First-principles data

| compound | space group | case | theory | remark | result |
|---|---|---|---|---|---|
| decomposition SiHCl2* → SiHCl* + Cl* over Si-terminated IrSi(011), indexed with b < a < c | - | - | optB88-vdW//rev-vdW-DF2 | the same calculation in rev-vdW-DF2 missed its lab check | activation barrier from the adsorbed reactant 0.06 eV |
| wurtzite Al0.67Sc0.33N with 16.7% Ga on the cation sublattice | - | (0001) film, +3% biaxial strain, one Al24Sc16Ga8N48 SQS | r2SCAN+rVV10 | - | mean Born effective charge of N (perpendicular to c) -2.78 e; mean Born effective charge of N (along c) -3.04 e |
| amorphous HfO2 with 6.7 OH/nm² | - | reaction [C2H5S]* + Hf(NMe2)4 → NMe2* + [C2H5S]Hf(NMe2)3 (Hf(NMe2)4 = tetrakis(dimethylamido)hafnium) at a full inhibitor layer of ethanethiol (bound by EtSH + OH* → C2H5S* + H2O; 3.3 per nm²), surface cell area 1.19 nm², p = 10 Pa | transition-state theory on HSE06-D3(BJ)//r2SCAN+rVV10 | not checked against measurements; from a constrained structure, not a true saddle; one patch of a glass that a learned potential made; the products lie above the transition state; with estimated vibrations | Arrhenius activation energy of the reaction from the adsorbed state (250 °C) 0.74 eV; log10 of the rate constant of the reaction from the adsorbed state in s⁻¹ (250 °C) 6.0; log10 of the reaction probability per collision (250 °C) -11.7 |
| (111) face of nickel bearing a layer of surface-bound Me-amd | - | 0.85 nm² cell, Me-amd: N,N'-dimethylacetamidinate | optB88-vdW//rev-vdW-DF2 | not checked against measurements; at best metastable in rev-vdW-DF2; a forced packing, past saturation | mean formation energy per adsorbate (4.7 per nm², against CH4(g), NH3(g) and H2(g)) 4.40 eV |
| amorphous SiO2 with 4.1 OH/nm² | - | reaction O-H* + Ru(cymene)(chd) → O-Ru(cymene)(chd·H)* (Ru(cymene)(chd) = (1,3-cyclohexadiene)(p-cymene)ruthenium) at a full inhibitor layer of bis(dimethylamino)dimethylsilane (bound by SiMe2(NMe2)2 + H* → SiC4H12N* + C2H7N; 2.1 per nm²), surface cell area 1.45 nm², p = 10 Pa | transition-state theory on ωB97M-V//r2SCAN+rVV10 | not checked against measurements; an unconfirmed saddle; one patch of a glass that a learned potential made; the slab has a lower form; with estimated vibrations | Arrhenius activation energy of the reaction from the adsorbed state (250 °C) 1.60 eV; log10 of the rate constant of the reaction from the adsorbed state in s⁻¹ (250 °C) -3.5; log10 of the reverse rate constant in s⁻¹ (250 °C) 10.2; log10 of the forward rate per site in s⁻¹, ignoring the reverse reaction (250 °C) -9.0 |
| Ti2Ga3 | P4/m | r2SCAN structure | PBEsol + Boltzmann transport with a constant relaxation time | the same calculation in r2SCAN missed its lab check on Hall coefficients for a constant mean free path; the mean Hall coefficient's sign depends on the scattering that is assumed | ordinary weak-field Hall coefficient at 295 K (negative if electron-like) (field along a) -0.677 ×10⁻¹⁰ m³/C; ordinary weak-field Hall coefficient at 295 K (negative if electron-like) (field along c) -2.60 ×10⁻¹⁰ m³/C; ordinary weak-field Hall coefficient at 295 K (negative if electron-like) (averaged over directions) -1.32 ×10⁻¹⁰ m³/C |
| the gas-phase dissociative ionization e⁻ + LaCl3(NH3) → LaCl3⁺ + NH3 + 2 e⁻ | - | - | ωB97M-V//ωB97X-D3(BJ) | not checked against measurements | thermochemical threshold energy at 0 K 11.36 eV |
| wurtzite Al0.75Sc0.25N with Zn on 8.33% of the cation sites and Zr on 8.33% of the cation sites | - | stress-free, one quasi-random Al28Sc12Zr4Zn4N48 cell | r2SCAN+rVV10 | - | volume per cation site 23.48 Å³; c/a ratio 1.527; mean internal parameter u 0.3956 |